First-principles data

trigonal Cs3KCr2Br9 [P-3m1]
functional: r²SCAN+U+rVV10
mean Bader basin volume (Cs): 39.0 Å³
mean Bader basin volume (K): 18.9 Å³
mean Bader basin volume (Cr): 11.3 Å³
mean Bader basin volume (Br): 37.2 Å³

orthorhombic CoRhSb2 [Pmma]
functional: DFT-r2SCAN
mean Bader basin volume (Co): 13.0 Å³
mean Bader basin volume (Rh): 17.5 Å³
mean Bader basin volume (Sb): 20.9 Å³

hexagonal Mg5Hg3 [P6_3/mcm]
functional: DFT-r2SCAN
mean Bader basin volume (Mg): 8.0 Å³
mean Bader basin volume (Hg): 44.2 Å³

monoclinic C4H4Li2O6 [P2_1/c]
functional: r²SCAN+rVV10
mean Bader basin volume (Li): 3.0 Å³
mean Bader basin volume (H): 3.7 Å³
mean Bader basin volume (C): 5.4 Å³
mean Bader basin volume (O): 16.3 Å³

monoclinic Ti8Ge2Sb [C2/m]
functional: DFT-r2SCAN
mean Bader basin volume (Ti): 13.8 Å³
mean Bader basin volume (Ge): 23.6 Å³
mean Bader basin volume (Sb): 28.3 Å³

PtAs2 [Pa-3]
functional: DFT-r2SCAN
mean Bader basin volume (Pt): 19.3 Å³
mean Bader basin volume (As): 17.5 Å³

triclinic CoF2·2H2O [P-1]
functional: r²SCAN+U+rVV10
mean Bader basin volume (Co): 9.1 Å³
mean Bader basin volume (O): 15.4 Å³
mean Bader basin volume (H): 1.6 Å³
mean Bader basin volume (F): 13.4 Å³

orthorhombic LiPb2SbS4 [Imma]
functional: DFT-r2SCAN
mean Bader basin volume (Li): 4.1 Å³
mean Bader basin volume (Pb): 23.9 Å³
mean Bader basin volume (Sb): 20.5 Å³
mean Bader basin volume (S): 28.7 Å³

monoclinic MgZr4(PO4)6 [Pc]
functional: DFT-r2SCAN
mean Bader basin volume (Mg): 5.3 Å³
mean Bader basin volume (Zr): 10.2 Å³
mean Bader basin volume (P): 2.8 Å³
mean Bader basin volume (O): 17.2 Å³

orthorhombic MgNiSnO4 [Imma]
functional: r²SCAN+U
mean Bader basin volume (Mg): 5.4 Å³
mean Bader basin volume (Ni): 8.9 Å³
mean Bader basin volume (Sn): 9.7 Å³
mean Bader basin volume (O): 14.1 Å³

orthorhombic Sr2Bi3 [Pnna]
functional: r²SCAN+rVV10
mean Bader basin volume (Sr): 21.4 Å³
mean Bader basin volume (Bi): 44.1 Å³

orthorhombic ZrCrGe [Pnma]
functional: DFT-r2SCAN
mean Bader basin volume (Zr): 15.4 Å³
mean Bader basin volume (Cr): 14.2 Å³
mean Bader basin volume (Ge): 22.1 Å³

trigonal LiAgPdBr6 [P-31c]
functional: r²SCAN+rVV10
mean Bader basin volume (Li): 3.6 Å³
mean Bader basin volume (Ag): 18.9 Å³
mean Bader basin volume (Pd): 14.4 Å³
mean Bader basin volume (Br): 31.3 Å³

tetragonal NiRhCu4 [P4/mmm]
functional: DFT-r2SCAN
mean Bader basin volume (Ni): 11.3 Å³
mean Bader basin volume (Rh): 14.7 Å³
mean Bader basin volume (Cu): 11.1 Å³

rhombohedral SrZnPBr [R-3m]
functional: r²SCAN+rVV10
mean Bader basin volume (Sr): 18.4 Å³
mean Bader basin volume (Zn): 14.8 Å³
mean Bader basin volume (P): 28.5 Å³
mean Bader basin volume (Br): 40.2 Å³

triclinic CaLa2CoO6 [P-1]
functional: r²SCAN+U
mean Bader basin volume (Ca): 10.3 Å³
mean Bader basin volume (La): 18.3 Å³
mean Bader basin volume (Co): 6.6 Å³
mean Bader basin volume (O): 12.4 Å³

Cs2CuAmBr6 [Fm-3m]
functional: r²SCAN+rVV10
mean Bader basin volume (Cs): 38.7 Å³
mean Bader basin volume (Cu): 12.4 Å³
mean Bader basin volume (Am): 20.9 Å³
mean Bader basin volume (Br): 36.6 Å³

monoclinic SrTi2O5 [C2]
functional: DFT-r2SCAN
mean Bader basin volume (Sr): 16.6 Å³
mean Bader basin volume (Ti): 7.0 Å³
mean Bader basin volume (O): 13.4 Å³

orthorhombic Ra3Al2Ge2 [Immm]
functional: DFT-r2SCAN
mean Bader basin volume (Ra): 36.2 Å³
mean Bader basin volume (Al): 22.5 Å³
mean Bader basin volume (Ge): 43.6 Å³

monoclinic Ba10Sn5Te14S6 [Pm]
functional: r²SCAN+rVV10
mean Bader basin volume (Ba): 29.2 Å³
mean Bader basin volume (Sn): 22.5 Å³
mean Bader basin volume (Te): 49.3 Å³
mean Bader basin volume (S): 33.0 Å³

Ba3Rh2Au2 [C2/m]
functional: DFT-r2SCAN
mean Bader basin volume (Ba): 28.5 Å³
mean Bader basin volume (Rh): 25.7 Å³
mean Bader basin volume (Au): 36.6 Å³

trigonal LiAgAl [P3m1]
functional: DFT-r2SCAN
mean Bader basin volume (Li): 3.5 Å³
mean Bader basin volume (Ag): 28.0 Å³
mean Bader basin volume (Al): 14.8 Å³

GdH2Cl [R-3m]
functional: r²SCAN+rVV10
mean Bader basin volume (Gd): 15.4 Å³
mean Bader basin volume (H): 7.6 Å³
mean Bader basin volume (Cl): 28.7 Å³

hexagonal K2Mn3V2O8(CO3) [P6_3/m]
functional: r²SCAN+U
mean Bader basin volume (K): 18.9 Å³
mean Bader basin volume (Mn): 9.9 Å³
mean Bader basin volume (V): 7.6 Å³
mean Bader basin volume (C): 3.5 Å³
mean Bader basin volume (O): 15.3 Å³

Fe2Ni8Si [C2/m]
functional: DFT-r2SCAN
mean Bader basin volume (Fe): 10.2 Å³
mean Bader basin volume (Ni): 10.8 Å³
mean Bader basin volume (Si): 11.2 Å³

monoclinic Ca5Ag4 [C2/m]
functional: DFT-r2SCAN
mean Bader basin volume (Ca): 17.8 Å³
mean Bader basin volume (Ag): 42.3 Å³

AuCrS2 [R3m]
functional: DFT-r2SCAN
mean Bader basin volume (Au): 22.6 Å³
mean Bader basin volume (Cr): 9.5 Å³
mean Bader basin volume (S): 20.1 Å³

monoclinic C5H9NO3 [P2_1/c]
functional: r²SCAN+rVV10
mean Bader basin volume (C): 6.9 Å³
mean Bader basin volume (H): 5.4 Å³
mean Bader basin volume (O): 15.5 Å³
mean Bader basin volume (N): 13.5 Å³

Ca5(O2)(PO4)3 [P63/m]
functional: DFT-r2SCAN
mean Bader basin volume (Ca): 11.7 Å³
mean Bader basin volume (P): 2.8 Å³
mean Bader basin volume (O): 14.1 Å³

Ti2WZn [P4/mmm]
functional: DFT-r2SCAN
mean Bader basin volume (Ti): 10.7 Å³
mean Bader basin volume (W): 23.3 Å³
mean Bader basin volume (Zn): 17.3 Å³

cubic Ba2NiTeO6 [Fm-3m]
functional: r²SCAN+U
mean Bader basin volume (Ba): 20.9 Å³
mean Bader basin volume (Ni): 9.0 Å³
mean Bader basin volume (Te): 8.3 Å³
mean Bader basin volume (O): 12.4 Å³

orthorhombic BiRh(SeO3)3 [P2_12_12_1]
functional: DFT-r2SCAN
mean Bader basin volume (Bi): 18.6 Å³
mean Bader basin volume (Rh): 11.9 Å³
mean Bader basin volume (Se): 16.2 Å³
mean Bader basin volume (O): 14.5 Å³